Computed values

| Compound | Space group | Functional | Remark | Result |
|---|---|---|---|---|
| MgZn₇O₈ | P3m1, #156 | Boltzmann equation in the hybrid HSE06 | - | ratio of the best direction's lattice thermal conductivity to the worst's at 300 K by the Boltzmann equation in HSE06 1.11; lattice thermal conductivity in its worst direction at 300 K by the Boltzmann equation in HSE06 33.28 W/(m K); mean width of the phonons, as a share of their frequency, at 300 K by the Boltzmann equation in HSE06 0.90 %; mean lattice thermal conductivity at 300 K by the Boltzmann equation in HSE06 34.55 W/(m K); mean lattice thermal conductivity in HSE06 at 300 K in grains of 20 nm 6.3 W/(m K) |
| delta-manganese orthogermanate | - | Boltzmann equation in the hybrid HSE06 | without scattering by spins | ratio of the best direction's lattice thermal conductivity to the worst's at 300 K by the Boltzmann equation in HSE06 2.03; lattice thermal conductivity in its worst direction at 300 K by the Boltzmann equation in HSE06 5.51 W/(m K); mean lattice thermal conductivity in HSE06 at 300 K 7.84 W/(m K) |
| ZnMnS₂ | Pmc2₁, #26 | Boltzmann equation in the hybrid HSE06 | without scattering by spins | ratio of the best direction's lattice thermal conductivity to the worst's at 300 K by the Boltzmann equation in HSE06 1.17; lattice thermal conductivity in HSE06 at 300 K in the worst direction 19.2 W/(m K); mean lattice thermal conductivity at 300 K by the Boltzmann equation in HSE06 20.73 W/(m K) |
| TaV₂O₆ | P1, #1 | Boltzmann equation in the hybrid HSE06 | without scattering by spins | ratio of the best direction's lattice thermal conductivity to the worst's at 300 K by the Boltzmann equation in HSE06 1.28; lattice thermal conductivity in its worst direction at 300 K by the Boltzmann equation in HSE06 8.86 W/(m K); mean lattice thermal conductivity at 300 K by the Boltzmann equation in HSE06 10.21 W/(m K) |
| Tl₂PbVO₄ | Pnma, #62 | Boltzmann equation in the hybrid HSE06 | without scattering by spins | ratio of the best direction's lattice thermal conductivity to the worst's at 300 K by the Boltzmann equation in HSE06 3.84; lattice thermal conductivity in its worst direction at 300 K by the Boltzmann equation in HSE06 0.42 W/(m K); mean lattice thermal conductivity in HSE06 at 300 K 0.83 W/(m K) |
| FeCrO3 | R-3 | Boltzmann equation in the hybrid HSE06 | without scattering by spins | ratio of the best direction's lattice thermal conductivity to the worst's at 300 K by the Boltzmann equation in HSE06 1.00; lattice thermal conductivity in its worst direction at 300 K by the Boltzmann equation in HSE06 15.36 W/(m K); mean lattice thermal conductivity in HSE06 at 300 K 15.4 W/(m K) |